First-principles data

We ran DFT-HSE06 on MgLa2FeO6 [R-3] and found that its maximum local spin moment is 1.943 μ_B.

We ran vdW-DF3-opt1 on Ba2HgMoO6 [Fm-3m] and found that its mean atomic volume is 15.0 Å³ per atom.